With DFT-LDA, we obtain for Mg₂Ru₅Sn₃ (C2/m) (compare: mixture) a V_0 (LDA) of 15.20 Å³/atom and a LDA-calculated formation enthalpy ΔH_f at 0 K of -0.123 eV per atom.
Calculations on Mn₅Rh₇Te₂ (R3̄m) with r²SCAN yield a cell volume per atom of 15.1 Å³/atom.
With GGA-PBE, we obtain for B₆BeTa₂ (P6/mmm) a ΔE_f of -0.39 eV per atom.
Calculations on Mn2ZrSi4O12 (P4/nbm) with r2SCAN+U+rVV10 yield a cell volume per atom of 11.0 Å³/atom.
With r²SCAN, we obtain for BiGdIr (Pnma) a bulk elastic modulus of 113 GPa.
With r2SCAN+rVV10, we obtain for FeSe₄V₂ (I4₁md) a ΔE_f of -0.77 eV per atom.
Calculations on O₄SiV₂ (Fd3̄m) with a test of r2SCAN+U's magnetic order (no splitting calculated) yield an average altermagnetic spin splitting (HSE06) of 0.000 eV.
With r2SCAN+rVV10, we obtain for AsAuCa₂ (R3̄m) a computed band-gap energy of 0.00 eV.
With r²SCAN, we obtain for EuNaO₆Ti₂ (P1) a cell volume per atom of 12.1 Å³/atom.
With HSEsol, we obtain for vacancy-ordered double perovskite Br₆Cs₂Pt a ΔE_f of -1.20 eV per atom.
With GGA-PBE, we obtain for Co₃H₁₂Na₅ (Im3̄m) a max. atomic moment of 0.43 μ_B, a saturation magnetization of 0.10 T, a magnitude of the spin polarization at the Fermi level of 43 % and an energy of the lowest non-ferromagnetic order relative to the ferromagnetic state of 1 meV per magnetic atom.
Calculations on stannite CuInS₄Zn₂ with r²SCAN yield an O₂ uptake by weight in the first reaction step of 8.2 %.
Calculations on Ca₃GeLa₂Sb₃ (P6₃/mcm) with r²SCAN yield a mass density of 4.85 g/cm3, an E_coh of 3.88 eV per atom and a N(E_F) of 0.664 per eV per atom.
Calculations on Mn₃Ni₂O₁₂V₃ (P1) with r2SCAN+rVV10 yield a ΔE_f of -2.18 eV per atom.
With r²SCAN, we obtain for Th2Ni17-type Ni₁₇Y₂ a cell volume per atom of 12.2 Å³/atom.
Calculations on Cr₃Lu₂O₁₂ (R32) (no spin) with r2SCAN+U yield a ΔE_f of -2.36 eV per atom.
With HSE, we obtain for BiKTe₂ (R3̄m) a computed E_g (direct) of 1.87 eV and a mass density of 5.66 g/cm3.
Calculations on B₂MnMo₂ (P4/mbm) with GGA-PBE yield a ΔE_f of -0.47 eV per atom.
Calculations on Na2Cd(SO4)2·2H2O (P21/c) with r2SCAN+rVV10 yield a ΔE_f of -1.59 eV per atom.
Calculations on NaPrMn2O6 (R32) with HSE (remark: 4f moments left out) yield a max. atomic moment of 2.52 μ_B, a saturation magnetization of 0.00 T and an energy of the lowest non-ferromagnetic order relative to the ferromagnetic state of -58 meV per magnetic atom.
With r2SCAN+rVV10, we obtain for CdHg₄O₄ (C2/m) a magnetization M of 0.00 μB per atom.
With r²SCAN, we obtain for GdCu4Al (Cmmm) a mass density of 7.96 g/cm3, an E_hull (compound itself excluded from the hull) of -11 meV/atom, an E_coh of 4.17 eV per atom and a N(E_F) of 0.42 per eV per atom.
Calculations on Ag2HgTiF6 (P-31m) with r2SCAN+U yield a ΔE_f of -2.19 eV per atom.
Calculations on Na2SnSe3 (P21/c) with r2SCAN+rVV10 yield a ΔE_f of -0.92 eV per atom.